Computed values

crystal  space group  case  method  remark  volume per atom [Å^3/atom]
trigonal Bi4 Cl1 I3 S4  P3m1  -  PET-OMat-S+D3(BJ) (machine-learned potential)  -  31.3
monoclinic Cu4 Ga2 Ni1 Pt5  C2/m  at 12 GPa  r2SCAN+SOC  -  12.7
trigonal Al1 In2 N3  P-3m1  -1.6% biaxial strain in the (0001) plane  GGA-PBEsol  -  10.8
tetragonal Br5 Ga1 K4  I4  +2% biaxial strain in the (001) plane  WC  -  35.6
TlCdInCl6  P312  -  HSE06 hybrid DFT  -  31.4
rhombohedral Al2 Bi2 Ca1  R-3m  -  GGA-PBEsol  -  29.9
trigonal Cd1 Cs1 I6 Y1  P312  -  PET-OMAD-S+D3(BJ) (machine-learned potential)  doubtful: it relaxed to a cell whose proportions differ from the given one's by over 8%  42.9
Ta2AlC MAX phase  P63/mmc  +2.4% biaxial strain in the (10-10) plane  r2SCAN+SOC  -  14.7
orthorhombic Ag1 Au1 Ca1  Imm2  -  DFT-LDA  -  21.2
NaKH2  R3m  -  GGA-PBEsol  -  17.9
tetragonal ordered Si0.25Ge0.75O2  P-4  -  r2SCAN50  -  15.8
monoclinic Pb2 Se1 Sn1 Te2  Cm  -  PET-OMat-S (machine-learned potential)  -  32.9
Zr6Ga2Al  P-62m  -  DFT-LDA  -  19.7
cubic La1 Ni4 Sr1  F-43m  -  r2SCAN+rVV10  -  16.1
orthorhombic Cu1 Hg7  Fmmm  -  GGA-PBEsol  -  21.4
cubic O1 Sc3 Zn1  Pm-3m  -  SevenNet-0 (machine-learned potential)  -  17.0